{"compound": "an isolated pair of neutral Te and Os atoms", "system": "lowest electronic state found, relative to the separate atoms", "method": "scalar-relativistic Hartree-Fock", "remark": "not checked against measurements; lacks spin-orbit coupling, which matters here", "pair potential V(r) at r = 1.2 Å [eV]": 136.8, "pair potential V(r) at r = 1.3 Å [eV]": 91.17, "pair potential V(r) at r = 1.4 Å [eV]": 60.65, "pair potential V(r) at r = 1.5 Å [eV]": 39.68, "pair potential V(r) at r = 1.6 Å [eV]": 25.75, "pair potential V(r) at r = 1.8 Å [eV]": 9.811}
{"compound": "SiI3OC(CH3)(CHC(CH3)(O)) adsorbed on Si-terminated PtSi(011) (axes b < a < c)", "method": "r2SCAN+rVV10//rev-vdW-DF2", "remark": "the same calculation in rev-vdW-DF2 missed its lab check on binding energies; a lower, chelated state may have been missed", "harmonic ΔG_ads at 200 °C, 10 Pa [eV]": -1.61, "harmonic ΔG_ads at 300 °C, 10 Pa [eV]": -1.29, "harmonic ΔG_ads at 400 °C, 10 Pa [eV]": -0.96}
{"compound": "wurtzite Al0.67Sc0.33N doped with 8.33% Ga on the cation sites", "system": "(0001) epitaxial film, biaxial strain of 0%, alloy modelled by one Al28Sc16Ga4N48 SQS, spatially uniform P reversal passing through hexagonal BN-like layers", "method": "LDA", "½ΔP on switching, c-axis component [μC/cm²]": 110.4}
{"compound": "clean (110)-oriented GaAs surface", "system": "surface Ga atom (bonded to 3 As, and to Cl and Hf of the adsorbate; 0.6 Å below the adsorbate-free surface's top heavy atom) beside intact adsorbed HfCl4, coverage 0.74 × 10¹⁴ cm⁻²", "method": "r2SCAN ΔSCF on r2SCAN+rVV10 geometries", "remark": "its lab check passed, but had no case like this", "ΔEB(Ga 2p3/2) relative to the substrate line [eV]": 0.28, "Ga 2p3/2 BE shift from the substrate line (initial-state part only) [eV]": 0.07, "final-state component of the Ga 2p3/2 CLS (referenced to the substrate line) [eV]": 0.21}
{"compound": "intermediate 2 of the Si(OH)3-OSi(OH)3 + OH⁻ reaction in water (Si–O scission, cluster model of SiO2)", "system": "6 further explicit waters, etchant at 1 mol/L, associative path; at this point: adduct", "method": "ωB97M-V/SMD//B3LYP-D4", "Wiberg bond order between the central Si and the leaving O": 0.64, "partial charge on the central Si from IAO population analysis [e]": 1.86, "IAO-derived partial atomic charge on the O being displaced [e]": -1.03}
{"compound": "organosilicate glass (SiCOH) with two methyl groups to three Si (modelled as Si27C18O45H54)", "system": "one He atom, at one cell's bottleneck, centred 1.88 Å from the nearest atom of the undisturbed glass, closest contact He to H 2.03 Å, at the transition state", "method": "r2SCAN+rVV10", "remark": "the glass is a bond-switching model", "highest harmonic frequency of the guest (host atoms fixed) [cm-1]": 370, "ω_harm of the guest (2nd highest mode, fixed host) [cm-1]": 190}
{"compound": "gaseous Ge(NMe2)2(OiPr)2", "method": "PBE0-D3(BJ)", "distance from the central Ge to the ligand N atom [angstrom]": 1.801, "distance from the central Ge to the ligand O atom [angstrom]": 1.772, "IAO atomic charge at the Ge centre [e]": 1.46, "Bader charge of the central Ge atom [e]": 2.35}
{"compound": "diamond (C)", "system": "interstitial hydrogen, net charge -1 per defect, number density 1 x 10^20/cm^3, scattering by free charge carriers excluded", "method": "PBEsol (partly with r2SCAN force constants) + T-matrix and Boltzmann transport", "remark": "the same calculation in r2SCAN missed its lab check on dopants that give free carriers; from a small supercell, whose images affect the defect strongly", "kL (T = 300 K, boundary scattering length 20 nm) [W/(m K)]": 70.2, "kL (T = 300 K, boundary scattering length 100 nm) [W/(m K)]": 221, "kL (T = 300 K, boundary scattering length 1000 nm) [W/(m K)]": 559}
{"compound": "SiCl2SiCl3 adsorbed on Si-terminated NbSi2(10-12)", "method": "r2SCAN+rVV10//rev-vdW-DF2", "remark": "the same calculation in rev-vdW-DF2 missed its lab check", "formation energy E_f with respect to gaseous HCl, SiH4 and H2 [eV]": -5.23}
{"compound": "aqueous H2O2 etch step on an oxidized Ge nitride surface (cluster Ge(OH)3-NHGe(OH)3, Ge-N bond broken, O-O bond kept)", "system": "plus 3 explicit H2O, etchant conc. 1 M, proceeding associatively", "method": "PBE0-D3(BJ)/SMD//B3LYP-D4", "remark": "this method missed its lab check", "Gibbs energy of activation at 25 °C taken as the largest increase from the reactants or any preceding minimum [kJ mol⁻¹]": 50.6, "common logarithm of the transition-state theory (TST) rate per bond per second in 1 molar etchant at 25 °C": 3.9}
{"compound": "gas-phase dissociation Ta(tBu)F4⁻ → Ta(tBu)F3⁻ + F", "method": "ωB97M-V//ωB97X-D3(BJ)", "remark": "not checked against measurements", "dissociation energy D_0 [eV]": 5.95}
{"compound": "reaction OH* → H* + O* on Al-terminated RuAl(100) precovered with 20.5 O per nm²", "system": "1.07 nm² surface supercell", "method": "r2SCAN+rVV10//rev-vdW-DF2", "remark": "not checked against measurements; the surface itself rearranges; the layer rearranges into a higher form than its reference, and a lower one may exist; an adsorbed state may be short-lived; the layer has a lower arrangement that the search missed; may include a further rebuilding of the surface", "ΔE of reaction with adsorbates at infinite separation [eV]": 0.64}